Calculated properties

Task: estimate the isotropic Eliashberg theory in PBEsol result for the hafnium niobium nitride Hf4NbN5 (I4/m).
Answer: superconducting transition temperature from isotropic Eliashberg theory 6.3 K

Q: What does isotropic Eliashberg theory in r2SCAN give for intermetallic Ca2Tc6Zn7 (P31m) (spin-orbit: if heavy)?
A: The superconducting transition temperature from isotropic Eliashberg theory is 0.4 K.

Task: estimate the isotropic Eliashberg theory in r2SCAN result for the palladium gold hydride PdAuH (R3m).
Answer: superconducting transition temperature from isotropic Eliashberg theory 0.0 K

Q: What does Eliashberg theory (on r2SCAN's linear response, with PBEsol's spin-orbit correction) give for Ta2B2C (R-3m) (spin-orbit: if heavy)?
A: The superconducting transition temperature from isotropic Eliashberg theory is 6.5 K, the anisotropic Eliashberg Tc with the r2SCAN functional (incl. SOC correction, if any) is 6.8 K, the electron-phonon coupling constant λ is 0.70, the ω_log (r2SCAN, with any SOC correction) is 25.4 meV, the r2SCAN electronic specific heat coefficient γ, including any spin-orbit correction is 5.60 mJ/(mol K²) and the clean-limit λ_L (r2SCAN, SOC-corrected where applicable) is 40 nm.

Q: What does isotropic Eliashberg theory in r2SCAN give for the sodium carbide NaC6 (Immm) (spin-orbit: if heavy)?
A: The superconducting transition temperature from isotropic Eliashberg theory is 26.7 K.

Q: What does isotropic Eliashberg theory in r2SCAN give for intermetallic TaNb6Al (Pm-3)?
A: The superconducting transition temperature from isotropic Eliashberg theory is 3.3 K.

Q: What does isotropic Eliashberg theory in r2SCAN give for the yttrium beryllium aluminum silicide Y4Be4Al3Si (P-6m2) (spin-orbit: if heavy)?
A: The superconducting transition temperature from isotropic Eliashberg theory is 7.1 K.

Q: What does Eliashberg theory (on r2SCAN's linear response, with PBEsol's spin-orbit correction) give for the niobium nickel telluride Nb2NiTe6 (C2/m) (spin-orbit: if heavy)?
A: The superconducting transition temperature from isotropic Eliashberg theory is 1.0 K, the anisotropic Eliashberg Tc with the r2SCAN functional (incl. SOC correction, if any) is 1.5 K, the electron-phonon coupling constant λ is 0.54, the ω_log (r2SCAN, with any SOC correction) is 10.2 meV, the r2SCAN electronic specific heat coefficient γ, including any spin-orbit correction is 12.71 mJ/(mol K²) and the clean-limit λ_L (r2SCAN, SOC-corrected where applicable) is 115 nm.

Q: What does isotropic Eliashberg theory in r2SCAN give for aluminum diboride (P6/mmm)?
A: The superconducting transition temperature from isotropic Eliashberg theory is 2.7 K.

Q: What does isotropic Eliashberg theory in r2SCAN give for SrPt2B2C (I4/mmm)?
A: The superconducting transition temperature from isotropic Eliashberg theory is 0.0 K.

Task: estimate the isotropic Eliashberg theory in r2SCAN result for ScZrH6 (Pm-3) (spin-orbit: if heavy).
Answer: superconducting transition temperature from isotropic Eliashberg theory 10.6 K

Q: What does isotropic Eliashberg theory in r2SCAN give for molybdenum triboride (R-3m)?
A: The superconducting transition temperature from isotropic Eliashberg theory is 0.0 K.